Relaxed structures from a DFT study of acetylacetone (enol) adsorbed on bare Nb(110)

They can include metastable forms and reference structures, such as a clean host or a free molecule. Learned potentials proposed many of the starting structures, and made any amorphous part.

A slab (C5H8Nb64O2), relaxed in r2SCAN+rVV10 with the first 32 atoms held:
79
Lattice="11.4108 0 0 -3.8036 10.7582 0 0 0 28" pbc="T T F"
Nb 0.951 1.345 5
Nb 3.804 1.345 5
Nb 6.656 1.345 5
Nb 9.509 1.345 5
Nb 0 4.034 5
Nb 2.853 4.034 5
Nb 5.705 4.034 5
Nb 8.558 4.034 5
Nb -0.951 6.724 5
Nb 1.902 6.724 5
Nb 4.755 6.724 5
Nb 7.607 6.724 5
Nb -1.902 9.413 5
Nb 0.951 9.413 5
Nb 3.804 9.413 5
Nb 6.656 9.413 5
Nb 0 0 7.329
Nb 2.853 0 7.329
Nb 5.705 0 7.329
Nb 8.558 0 7.329
Nb -0.951 2.689 7.329
Nb 1.902 2.689 7.329
Nb 4.755 2.689 7.329
Nb 7.607 2.689 7.329
Nb -1.902 5.379 7.329
Nb 0.951 5.379 7.329
Nb 3.804 5.379 7.329
Nb 6.656 5.379 7.329
Nb -2.853 8.069 7.329
Nb 0 8.069 7.329
Nb 2.853 8.069 7.329
Nb 5.705 8.069 7.329
Nb 6.646 1.347 9.642
Nb -0.009 4.037 9.646
Nb 2.855 4.035 9.644
Nb 5.716 4.035 9.623
Nb 8.555 4.03 9.625
Nb -0.969 6.709 9.635
Nb 4.769 6.725 9.643
Nb 7.622 6.728 9.636
Nb 3.813 1.338 9.674
Nb 9.498 1.344 9.658
Nb 0.941 1.358 9.697
Nb 1.908 6.714 9.677
Nb -1.892 9.406 9.681
Nb 0.94 9.396 9.71
Nb 3.783 9.414 9.673
Nb 6.65 9.434 9.693
Nb 4.744 2.695 11.848
Nb 8.513 0.047 11.899
Nb 7.553 2.715 11.89
Nb 10.371 2.733 11.917
Nb 1.818 2.762 11.863
Nb -1.882 5.336 11.892
Nb 1.003 5.327 11.922
Nb 3.861 5.349 11.895
Nb 6.704 5.388 11.862
Nb 2.954 7.982 11.884
Nb 5.683 8.075 11.876
Nb 2.904 0.01 12.021
Nb 5.726 0.023 12.043
Nb 11.32 0.084 11.976
Nb -0.034 7.936 11.99
Nb -2.849 8.081 11.975
O -2.474 9.844 13.297
C -1.617 8.796 13.815
C -0.227 9.285 13.798
H 0.532 8.518 14.093
C 0.203 10.647 14.099
O 1.653 10.581 14.272
H 5.775 0.693 14.564
H 8.226 7.758 14.903
H 2.285 0.729 15.061
C -2.188 8.176 15.07
C 3.368 0.704 15.189
H 3.722 1.739 15.162
H -1.536 7.366 15.398
H -2.261 8.925 15.868
H 3.594 0.272 16.173

A slab (C5H8Nb64O2), relaxed in r2SCAN+rVV10 with the first 32 atoms held:
79
Lattice="11.4108 0 0 -3.8036 10.7582 0 0 0 28" pbc="T T F"
Nb 0.951 1.345 5
Nb 3.804 1.345 5
Nb 6.656 1.345 5
Nb 9.509 1.345 5
Nb 0 4.034 5
Nb 2.853 4.034 5
Nb 5.705 4.034 5
Nb 8.558 4.034 5
Nb -0.951 6.724 5
Nb 1.902 6.724 5
Nb 4.755 6.724 5
Nb 7.607 6.724 5
Nb -1.902 9.413 5
Nb 0.951 9.413 5
Nb 3.804 9.413 5
Nb 6.656 9.413 5
Nb 0 0 7.329
Nb 2.853 0 7.329
Nb 5.705 0 7.329
Nb 8.558 0 7.329
Nb -0.951 2.689 7.329
Nb 1.902 2.689 7.329
Nb 4.755 2.689 7.329
Nb 7.607 2.689 7.329
Nb -1.902 5.379 7.329
Nb 0.951 5.379 7.329
Nb 3.804 5.379 7.329
Nb 6.656 5.379 7.329
Nb -2.853 8.069 7.329
Nb 0 8.069 7.329
Nb 2.853 8.069 7.329
Nb 5.705 8.069 7.329
Nb 9.543 1.347 9.647
Nb 4.745 6.732 9.65
Nb 7.597 6.722 9.641
Nb -1.906 9.411 9.622
Nb 0.943 9.413 9.639
Nb 3.822 9.408 9.633
Nb 6.669 9.41 9.628
Nb 0.963 1.34 9.667
Nb 3.788 1.316 9.661
Nb 6.681 1.334 9.659
Nb 0.004 4.047 9.701
Nb 5.697 4.043 9.714
Nb 8.55 4.03 9.688
Nb 2.857 4.059 9.716
Nb -0.98 6.731 9.651
Nb 1.871 6.743 9.665
Nb 0.053 0.015 11.876
Nb 4.815 2.505 11.932
Nb 7.686 2.618 11.917
Nb -0.944 2.687 11.866
Nb 9.441 5.426 11.914
Nb -0.091 8.133 11.915
Nb 2.839 8.093 11.875
Nb 5.69 8.071 11.88
Nb 8.505 8.09 11.904
Nb -0.92 10.687 11.915
Nb 1.977 10.675 11.88
Nb 4.84 10.731 11.888
Nb 6.634 5.408 11.963
Nb 0.831 5.505 11.956
Nb 3.739 5.471 12.007
Nb 1.996 2.738 12.105
O 2.273 4.617 13.354
O 5.103 4.851 13.768
C 5.038 3.381 13.982
C 3.673 2.854 14.182
C 2.393 3.498 14.168
H 4.986 5.357 14.592
H 7.062 3.289 14.742
H 3.668 1.962 14.802
H 0.404 3.681 14.936
C 6.046 2.996 15.035
H 6.04 1.917 15.184
C 1.397 3.38 15.276
H 1.345 2.349 15.627
H 5.82 3.475 16.001
H 1.683 4.017 16.124

A slab (C5H8Nb64O2), relaxed in r2SCAN+rVV10 with the first 32 atoms held:
79
Lattice="11.4108 0 0 -3.8036 10.7582 0 0 0 28" pbc="T T F"
Nb 0.951 1.345 5
Nb 3.804 1.345 5
Nb 6.656 1.345 5
Nb 9.509 1.345 5
Nb 0 4.034 5
Nb 2.853 4.034 5
Nb 5.705 4.034 5
Nb 8.558 4.034 5
Nb -0.951 6.724 5
Nb 1.902 6.724 5
Nb 4.755 6.724 5
Nb 7.607 6.724 5
Nb -1.902 9.413 5
Nb 0.951 9.413 5
Nb 3.804 9.413 5
Nb 6.656 9.413 5
Nb 0 0 7.329
Nb 2.853 0 7.329
Nb 5.705 0 7.329
Nb 8.558 0 7.329
Nb -0.951 2.689 7.329
Nb 1.902 2.689 7.329
Nb 4.755 2.689 7.329
Nb 7.607 2.689 7.329
Nb -1.902 5.379 7.329
Nb 0.951 5.379 7.329
Nb 3.804 5.379 7.329
Nb 6.656 5.379 7.329
Nb -2.853 8.069 7.329
Nb 0 8.069 7.329
Nb 2.853 8.069 7.329
Nb 5.705 8.069 7.329
Nb 0.956 1.363 9.621
Nb 3.807 1.366 9.632
Nb 9.506 1.352 9.638
Nb 0.001 4.034 9.63
Nb 2.866 4.042 9.623
Nb -0.952 6.707 9.643
Nb 1.88 6.714 9.646
Nb -1.893 9.417 9.633
Nb 6.681 9.429 9.629
Nb 6.657 1.331 9.668
Nb 5.706 4.034 9.686
Nb 8.549 4.017 9.68
Nb 4.768 6.737 9.732
Nb 7.619 6.708 9.692
Nb 0.935 9.43 9.658
Nb 3.798 9.414 9.73
Nb 0.025 0.032 11.854
Nb 2.811 0.06 11.897
Nb 5.591 0.062 11.906
Nb 7.674 2.621 11.923
Nb -0.906 2.65 11.908
Nb 1.927 2.72 11.872
Nb 4.793 2.654 11.886
Nb -1.818 5.276 11.897
Nb 0.897 5.373 11.894
Nb -2.765 8.054 11.875
Nb -0.086 8.093 11.888
Nb 5.847 8.217 11.927
Nb 8.547 0.043 11.967
Nb 3.786 5.383 11.985
Nb 6.625 5.383 12.043
Nb 2.7 8.027 11.975
O 6.296 6.847 13.519
C 5.124 6.12 13.843
C 3.832 6.904 13.807
O 4.856 9.188 13.757
C 3.627 8.389 13.962
H 3.11 6.389 14.447
H 5.455 9.159 14.524
H 6.234 4.681 15.007
C 5.333 5.294 15.095
C 2.932 8.858 15.21
H 2.719 9.929 15.158
H 4.488 4.623 15.257
H 1.983 8.334 15.328
H 5.442 5.942 15.974
H 3.539 8.663 16.108

A slab (C5H8Nb64O2), relaxed in r2SCAN+rVV10 with the first 32 atoms held:
79
Lattice="11.4108 0 0 -3.8036 10.7582 0 0 0 28" pbc="T T F"
Nb 0.951 1.345 5
Nb 3.804 1.345 5
Nb 6.656 1.345 5
Nb 9.509 1.345 5
Nb 0 4.034 5
Nb 2.853 4.034 5
Nb 5.705 4.034 5
Nb 8.558 4.034 5
Nb -0.951 6.724 5
Nb 1.902 6.724 5
Nb 4.755 6.724 5
Nb 7.607 6.724 5
Nb -1.902 9.413 5
Nb 0.951 9.413 5
Nb 3.804 9.413 5
Nb 6.656 9.413 5
Nb 0 0 7.329
Nb 2.853 0 7.329
Nb 5.705 0 7.329
Nb 8.558 0 7.329
Nb -0.951 2.689 7.329
Nb 1.902 2.689 7.329
Nb 4.755 2.689 7.329
Nb 7.607 2.689 7.329
Nb -1.902 5.379 7.329
Nb 0.951 5.379 7.329
Nb 3.804 5.379 7.329
Nb 6.656 5.379 7.329
Nb -2.853 8.069 7.329
Nb 0 8.069 7.329
Nb 2.853 8.069 7.329
Nb 5.705 8.069 7.329
Nb 0.956 1.344 9.625
Nb 0.006 4.018 9.62
Nb 2.862 4.021 9.623
Nb 5.696 4.05 9.646
Nb -0.948 6.714 9.632
Nb 1.909 6.722 9.629
Nb 3.809 1.334 9.655
Nb 6.634 1.345 9.679
Nb 9.498 1.34 9.659
Nb 8.546 4.037 9.652
Nb 4.746 6.72 9.685
Nb 7.601 6.724 9.693
Nb -1.911 9.406 9.659
Nb 0.961 9.423 9.68
Nb 3.814 9.411 9.706
Nb 6.641 9.399 9.729
Nb 0.97 5.347 11.809
Nb 2.849 0.018 11.899
Nb 1.886 2.665 11.881
Nb 4.677 2.72 11.911
Nb 7.523 2.726 11.877
Nb 10.44 2.654 11.89
Nb -1.835 5.324 11.885
Nb 3.827 5.338 11.856
Nb 6.678 5.379 11.932
Nb -2.734 7.979 11.91
Nb -0.053 8.068 11.852
Nb -3.761 10.745 11.907
Nb 5.647 0.028 12.013
Nb 8.512 0.04 12.034
Nb 2.794 8.054 11.976
Nb 5.712 7.939 12.126
H 8.932 1.811 12.975
O 3.391 9.807 13.423
O 6.275 10.109 13.416
C 3.849 8.535 13.912
H 1.816 7.713 14.108
C 6.316 9.064 14.28
C 5.157 8.364 14.515
H -2.949 8.981 14.455
C 2.733 7.89 14.709
H 3.036 6.927 15.117
C 7.561 8.908 15.082
H 5.228 7.544 15.218
H 2.423 8.573 15.508
H 7.57 7.956 15.608
H 7.631 9.725 15.809

A slab (C5H8Nb64O2), relaxed in rev-vdW-DF2 with the first 32 atoms held:
79
Lattice="11.4062 0 0 -3.8021 10.7539 0 0 0 27.9888" pbc="T T F"
Nb 0.951 1.345 4.998
Nb 3.803 1.345 4.998
Nb 6.653 1.345 4.998
Nb 9.505 1.345 4.998
Nb 0 4.032 4.998
Nb 2.852 4.032 4.998
Nb 5.703 4.032 4.998
Nb 8.555 4.032 4.998
Nb -0.951 6.721 4.998
Nb 1.901 6.721 4.998
Nb 4.753 6.721 4.998
Nb 7.604 6.721 4.998
Nb -1.901 9.409 4.998
Nb 0.951 9.409 4.998
Nb 3.803 9.409 4.998
Nb 6.653 9.409 4.998
Nb 0 0 7.326
Nb 2.852 0 7.326
Nb 5.703 0 7.326
Nb 8.555 0 7.326
Nb -0.951 2.688 7.326
Nb 1.901 2.688 7.326
Nb 4.753 2.688 7.326
Nb 7.604 2.688 7.326
Nb -1.901 5.377 7.326
Nb 0.951 5.377 7.326
Nb 3.803 5.377 7.326
Nb 6.653 5.377 7.326
Nb -2.852 8.066 7.326
Nb 0 8.066 7.326
Nb 2.852 8.066 7.326
Nb 5.703 8.066 7.326
Nb 6.645 1.343 9.647
Nb 2.852 4.031 9.649
Nb 5.708 4.034 9.631
Nb 8.554 4.029 9.634
Nb -0.965 6.709 9.645
Nb 4.762 6.724 9.649
Nb 7.616 6.723 9.639
Nb 3.814 1.333 9.677
Nb 9.495 1.343 9.664
Nb 0.945 1.354 9.699
Nb -0.004 4.032 9.652
Nb 1.903 6.715 9.681
Nb -1.893 9.401 9.688
Nb 0.941 9.393 9.712
Nb 3.784 9.411 9.672
Nb 6.649 9.428 9.693
Nb 8.508 0.041 11.901
Nb 1.834 2.744 11.876
Nb 4.734 2.692 11.854
Nb 7.552 2.715 11.888
Nb 10.382 2.725 11.918
Nb -1.871 5.339 11.889
Nb 1.003 5.329 11.923
Nb 3.852 5.348 11.897
Nb 6.696 5.391 11.868
Nb 2.937 7.99 11.89
Nb 5.687 8.072 11.88
Nb 2.897 0.006 12.033
Nb 5.733 0.003 12.033
Nb 11.319 0.075 11.972
Nb -0.022 7.948 12.004
Nb -2.843 8.075 11.973
O -2.489 9.823 13.318
C -1.621 8.78 13.84
C -0.237 9.293 13.826
H 0.548 8.538 14.113
C 0.151 10.669 14.135
O 1.61 10.659 14.287
H 5.711 0.807 14.537
H 8.226 7.694 14.913
H 2.202 0.689 15.121
C -2.186 8.134 15.089
C 3.295 0.706 15.237
H 3.61 1.761 15.21
H -1.514 7.328 15.416
H -2.278 8.878 15.901
H 3.551 0.279 16.226

A slab (C5H8Nb64O2), relaxed in vdW-DF2 with the first 32 atoms held:
79
Lattice="11.7131 0 0 -3.9044 11.0433 0 0 0 28.742" pbc="T T F"
Nb 0.976 1.381 5.133
Nb 3.905 1.381 5.133
Nb 6.832 1.381 5.133
Nb 9.761 1.381 5.133
Nb 0 4.141 5.133
Nb 2.929 4.141 5.133
Nb 5.856 4.141 5.133
Nb 8.785 4.141 5.133
Nb -0.976 6.902 5.133
Nb 1.952 6.902 5.133
Nb 4.881 6.902 5.133
Nb 7.809 6.902 5.133
Nb -1.952 9.662 5.133
Nb 0.976 9.662 5.133
Nb 3.905 9.662 5.133
Nb 6.832 9.662 5.133
Nb 0 0 7.523
Nb 2.929 0 7.523
Nb 5.856 0 7.523
Nb 8.785 0 7.523
Nb -0.976 2.76 7.523
Nb 1.952 2.76 7.523
Nb 4.881 2.76 7.523
Nb 7.809 2.76 7.523
Nb -1.952 5.521 7.523
Nb 0.976 5.521 7.523
Nb 3.905 5.521 7.523
Nb 6.832 5.521 7.523
Nb -2.929 8.283 7.523
Nb 0 8.283 7.523
Nb 2.929 8.283 7.523
Nb 5.856 8.283 7.523
Nb 3.919 1.366 9.937
Nb 6.83 1.379 9.899
Nb 9.754 1.379 9.921
Nb -0.002 4.139 9.909
Nb 2.928 4.137 9.906
Nb 5.863 4.145 9.886
Nb 8.788 4.138 9.889
Nb -0.99 6.893 9.904
Nb 1.945 6.901 9.937
Nb 4.883 6.903 9.906
Nb 7.82 6.9 9.889
Nb -1.949 9.649 9.942
Nb 3.885 9.664 9.921
Nb 6.828 9.679 9.948
Nb 0.971 1.387 9.956
Nb 0.961 9.652 9.984
Nb 4.862 2.767 12.145
Nb 8.732 0.039 12.209
Nb 1.888 2.804 12.184
Nb 7.763 2.788 12.19
Nb 10.669 2.792 12.225
Nb -1.915 5.486 12.194
Nb 1.026 5.478 12.228
Nb 3.951 5.494 12.203
Nb 6.876 5.543 12.174
Nb 2.993 8.217 12.186
Nb 5.834 8.281 12.179
Nb 5.919 0.008 12.342
Nb 11.611 0.074 12.282
Nb -0.039 8.17 12.334
Nb -2.926 8.275 12.277
Nb 2.95 0.011 12.369
O -2.601 10.058 13.656
C -1.734 9.003 14.225
C -0.346 9.518 14.242
C -0.037 10.929 14.536
H 0.412 8.8 14.614
O 1.473 11 14.609
H 5.633 0.805 15.012
H 8.387 7.963 15.31
C -2.33 8.377 15.486
H 2.168 0.541 15.684
C 3.256 0.603 15.728
H 3.522 1.665 15.729
H -1.682 7.566 15.826
H -2.409 9.123 16.287
H 3.592 0.154 16.674

A slab (C5H8Nb64O2), relaxed in rev-vdW-DF2 with the first 32 atoms held:
79
Lattice="11.4062 0 0 -3.8021 10.7539 0 0 0 27.9888" pbc="T T F"
Nb 0.951 1.345 4.998
Nb 3.803 1.345 4.998
Nb 6.653 1.345 4.998
Nb 9.505 1.345 4.998
Nb 0 4.032 4.998
Nb 2.852 4.032 4.998
Nb 5.703 4.032 4.998
Nb 8.555 4.032 4.998
Nb -0.951 6.721 4.998
Nb 1.901 6.721 4.998
Nb 4.753 6.721 4.998
Nb 7.604 6.721 4.998
Nb -1.901 9.409 4.998
Nb 0.951 9.409 4.998
Nb 3.803 9.409 4.998
Nb 6.653 9.409 4.998
Nb 0 0 7.326
Nb 2.852 0 7.326
Nb 5.703 0 7.326
Nb 8.555 0 7.326
Nb -0.951 2.688 7.326
Nb 1.901 2.688 7.326
Nb 4.753 2.688 7.326
Nb 7.604 2.688 7.326
Nb -1.901 5.377 7.326
Nb 0.951 5.377 7.326
Nb 3.803 5.377 7.326
Nb 6.653 5.377 7.326
Nb -2.852 8.066 7.326
Nb 0 8.066 7.326
Nb 2.852 8.066 7.326
Nb 5.703 8.066 7.326
Nb 0.01 4.018 9.631
Nb 2.85 4.02 9.626
Nb 5.686 4.042 9.642
Nb -0.925 6.708 9.648
Nb 0.941 1.334 9.658
Nb 3.782 1.341 9.656
Nb 9.489 1.335 9.674
Nb 6.622 1.36 9.682
Nb 8.553 4.031 9.653
Nb 1.929 6.707 9.661
Nb 4.741 6.71 9.686
Nb 7.598 6.713 9.677
Nb -1.901 9.393 9.679
Nb 0.968 9.41 9.692
Nb 3.811 9.423 9.695
Nb 6.645 9.413 9.689
Nb 10.423 2.625 11.905
Nb 1.848 2.674 11.888
Nb 4.653 2.744 11.922
Nb 7.523 2.749 11.895
Nb -1.84 5.332 11.884
Nb 3.834 5.331 11.896
Nb 6.676 5.336 11.915
Nb 0.999 5.351 11.852
Nb -2.746 7.952 11.888
Nb 0.053 8.03 11.855
Nb -0.998 10.746 11.915
Nb 8.459 0.034 12.047
Nb 5.554 0.108 11.973
Nb 5.745 7.962 12.046
Nb 7.586 10.657 11.96
Nb 2.951 8.121 12.095
H 8.904 1.79 13.016
O 6.079 9.845 13.381
O 3.17 9.942 13.383
C 5.878 8.72 14.186
C 3.241 8.808 14.211
C 4.553 8.247 14.404
H 7.987 8.476 14.59
H 1.206 8.995 14.891
H 4.535 7.363 15.049
C 7.013 8.382 15.105
C 2.196 8.721 15.286
H 6.921 7.354 15.48
H 2.137 7.694 15.674
H 7.03 9.075 15.967
H 2.439 9.398 16.127

A slab (C5H8Nb64O2), relaxed in vdW-DF2 with the first 32 atoms held:
79
Lattice="11.7131 0 0 -3.9044 11.0433 0 0 0 28.742" pbc="T T F"
Nb 0.976 1.381 5.133
Nb 3.905 1.381 5.133
Nb 6.832 1.381 5.133
Nb 9.761 1.381 5.133
Nb 0 4.141 5.133
Nb 2.929 4.141 5.133
Nb 5.856 4.141 5.133
Nb 8.785 4.141 5.133
Nb -0.976 6.902 5.133
Nb 1.952 6.902 5.133
Nb 4.881 6.902 5.133
Nb 7.809 6.902 5.133
Nb -1.952 9.662 5.133
Nb 0.976 9.662 5.133
Nb 3.905 9.662 5.133
Nb 6.832 9.662 5.133
Nb 0 0 7.523
Nb 2.929 0 7.523
Nb 5.856 0 7.523
Nb 8.785 0 7.523
Nb -0.976 2.76 7.523
Nb 1.952 2.76 7.523
Nb 4.881 2.76 7.523
Nb 7.809 2.76 7.523
Nb -1.952 5.521 7.523
Nb 0.976 5.521 7.523
Nb 3.905 5.521 7.523
Nb 6.832 5.521 7.523
Nb -2.929 8.283 7.523
Nb 0 8.283 7.523
Nb 2.929 8.283 7.523
Nb 5.856 8.283 7.523
Nb 0.966 1.37 9.914
Nb 3.883 1.381 9.915
Nb 6.798 1.399 9.936
Nb 9.745 1.375 9.925
Nb 0.011 4.124 9.887
Nb 2.927 4.128 9.884
Nb 8.783 4.139 9.91
Nb 5.838 4.152 9.9
Nb -0.948 6.885 9.902
Nb 1.98 6.885 9.912
Nb 4.866 6.898 9.944
Nb 7.798 6.894 9.929
Nb -1.951 9.65 9.932
Nb 0.998 9.669 9.945
Nb 3.913 9.679 9.949
Nb 6.817 9.664 9.956
Nb 0.073 8.24 12.148
Nb 1.894 2.74 12.197
Nb 10.702 2.697 12.215
Nb 4.783 2.814 12.231
Nb 7.724 2.82 12.201
Nb -1.89 5.474 12.191
Nb 1.024 5.49 12.162
Nb 3.929 5.486 12.198
Nb 6.849 5.495 12.225
Nb -2.827 8.169 12.162
Nb -1.028 11.037 12.222
Nb 5.701 0.114 12.281
Nb 8.682 0.062 12.348
Nb 7.797 10.957 12.274
Nb 5.899 8.175 12.364
Nb 3.008 8.327 12.4
H 9.14 1.852 13.321
O 6.238 10.115 13.709
O 3.273 10.197 13.697
C 3.384 9.072 14.582
C 6.012 9.089 14.647
C 4.717 8.659 14.957
H 8.124 8.688 14.971
H 1.312 9.176 15.216
C 7.193 8.782 15.541
C 2.301 9.019 15.648
H 4.706 7.855 15.687
H 7.034 7.854 16.091
H 2.305 8.043 16.139
H 7.335 9.598 16.261
H 2.468 9.791 16.412
